DFT results

silver tetrafluoroaurate [Pmmm, orthorhombic], 1 + 1 superlattice | r2SCAN meta-GGA | density of states within about 0.4 eV of the Fermi level: 0.419 states/eV per atom
Mn2CoSn [F-43m] | DFT-LDA (remark: doubtful) | density of states within about 0.4 eV of the Fermi level: 1.039 states/eV per atom | spin polarisation near the Fermi level: 46.16 % | largest spin moment on one atom: 2.743 μB